First-principles data

r2SCAN meta-GGA predicts that interstitial O near the interface of SiO2 on 4H-SiC(1-100) (0.1 Å into the amorphous SiO2 from interface 2, bonded to 3 Si at charge +2, bonded to 2 Si at charge -2) (remark: one site in one model; includes a wider rearrangement of the stack; its rebonding leaves an atom further out short of a bond; the defect moves or rebonds away from this site; the same calculation in HSE06 missed its lab check) has an effective correlation energy U (charge 0) of 1.77 eV. r²SCAN on HSE06 geometries predicts that the B_Si-Mg_Si complex in 4H-SiC (4H polytype, charge -1, spin 1, on the quasi-cubic site of Si and the quasi-cubic site of Si, about C1 symmetry, nucleus: Mg with 4 C at 2.08 to 2.16 Å, part of the defect, 2.16 Å from the atom with the most spin) (remark: the ground state is unsure) has a quadrupole coupling eQVzz/h of ²⁵Mg of -12.0 MHz and a net spin on the atom (in its Voronoi cell) of 0.107 electrons. r2SCAN meta-GGA gives the In_Si-Sn_Si complex in diamond cubic Si (space group Fd3̄m) (net spin 1 μB at charge 0 and 0 μB at charge -1) (remark: the pair isn't bound at some charges; from an extrapolated curve; such barriers missed their lab check, and real ones can be far lower) a classical capture barrier from the configuration-coordinate curves (electron capture at charge 0) of 0.35 eV and a classical capture barrier from the configuration-coordinate curves (hole capture at charge -1) of 0.20 eV. DD-PBE0 on HSE06 geometries gives the Mn_Ga-Fᵢ complex in hexagonal GaN (charge -1, spin 2, about Cs symmetry, nucleus: Ga with 4 N at 1.89 to 1.96 Å, 3.22 Å from the atom with the most spin, mean of 2 alike) a quadrupole coupling eQVzz/h of ⁶⁹Ga of -13.4 MHz and a net spin on the atom (in its Voronoi cell) of 0.008 electrons. r²SCAN+rVV10 predicts that polar orthorhombic (Pca21) ZrO2 with Ca on 3.12% of the cation sites and W on 3.12% of the cation sites (stress-free, one quasi-random Zr30CaWO64 cell) has a volume per cation site of 33.98 Å³ and a mean polar displacement of the anions from their fluorite sites of 0.284 Å. ωB97M-V//ωB97X-D3(BJ) predicts that the reactant complex of the gas-phase reaction Ru(C2H5)Cp(CO)2 + Si(NH2)(OSiH3)3 → Ru(NH2)Cp(CO)2 + Si(OSiH3)3(CH2CH3) (singlet; second reactant: a molecular model of an amino group on oxide; surface modeled: silicon oxynitride) (remark: not checked against measurements) has an enthalpy at 298 K relative to the separated reactants of -27.2 kJ/mol. RPBE gives diffusion of the pair of substitutional Cl and a vacancy on Ni sites along the (011) twin boundary in MnP-type NiSi (remark: not checked against measurements; may depend on the cell's width; the defect's lowest form includes an antisite, and might come apart) a segregation energy from the same defect in bulk NiSi (negative if bound) of -0.68 eV. DFT (PBEsol) gives Al diffusion along the Σ5 (001) twist grain boundary in bcc Mo (remark: the same calculation in r2SCAN missed its lab check) an activation energy including any defect formation (along [310]) of 2.67 eV, an activation energy including any defect formation (along [-130]) of 2.67 eV, an activation energy in the easiest direction minus the bulk's of -1.60 eV and an activation energy in the easiest direction minus the bulk's, plus the segregation energy of -1.81 eV.